K2MgGeSe4 (I-42m, no. 121) ((110)-plane biaxial strain: +3.6%, cell clamped out of plane) was studied in PBEsol, where its strain energy Es equals 12.48 meV atom⁻¹ and its mean in-plane stress σ∥ (positive = tensile) equals 1.953 GPa.

Al3PAs2 (P3m1, no. 156) (-1% axial strain in the [1-100] direction) was studied in PBEsol, where its strain energy Es equals 0.773 meV atom⁻¹ and its uniaxial stress (tension positive) equals -1.102 GPa.

MgAl2SnO6 (R3) (+1.5% biaxial strain in the (0001) plane) was studied in PBEsol, where its strain energy Es equals 6.081 meV atom⁻¹ and its mean in-plane stress σ∥ (positive = tensile) equals 6.520 GPa.

Within PET-OMat-S (machine-learned potential), Ga2SSe2 (Imm2) (-1% biaxial strain in the (001) plane) is found to have a strain energy Es of 1.100 meV atom⁻¹ and a mean in-plane stress σ∥ (positive = tensile) of -0.705 GPa.

Within PBEsol, CdAl4As4S (R3m, no. 160) ((10-10)-plane biaxial strain: +1%, cell clamped out of plane) is found to have a strain energy Es of 2.371 meV atom⁻¹ and a mean in-plane stress σ∥ (positive = tensile) of 1.610 GPa.

Within revTPSS, Ag3AuTeSe (R3, no. 146) ((0001)-plane biaxial strain: +1.6%, cell clamped out of plane) is found to have a strain energy Es of 3.625 meV atom⁻¹ and a mean in-plane stress σ∥ (positive = tensile) of 1.571 GPa.

Within PET-OMAD-S (machine-learned potential), magnesium oxide (P4_2/mnm, no. 136) (uniaxial [110] strain of -1.5%, laterally clamped) is found to have a strain energy Es of 1.506 meV atom⁻¹ and a uniaxial stress (tension positive) of -2.580 GPa.

Within PBEsol, kesterite copper zinc germanium sulfide (I-4, no. 82) (-3% equibiaxial strain in (110)) is found to have a strain energy Es of 16.45 meV atom⁻¹ and a mean in-plane stress σ∥ (positive = tensile) of -4.893 GPa.

Within PET-OMat-S (machine-learned potential), MgMnC2O6 (R-3, no. 148) (-0.5% equibiaxial strain in (10-10)) is found to have a strain energy Es of 0.288 meV atom⁻¹ and a mean in-plane stress σ∥ (positive = tensile) of -0.914 GPa.

InGaAsP (P-4m2, no. 115) (+1.5% axial strain in the [001] direction) was studied in r2SCAN, where its strain energy Es equals 1.280 meV atom⁻¹ and its uniaxial stress (tension positive) equals 1.148 GPa.

cubic inverse perovskite Ca3GeO (uniaxial [001] strain of +1.5%, laterally clamped) was studied in BEEF-vdW, where its strain energy Es equals 1.546 meV atom⁻¹ and its uniaxial stress (tension positive) equals 1.609 GPa.

Within MACE-MPA-0 (machine-learned potential), CaGe4O9 (C2, no. 5) (-1% equibiaxial strain in (010)) is found to have a strain energy Es of 1.667 meV atom⁻¹ and a mean in-plane stress σ∥ (positive = tensile) of -2.131 GPa.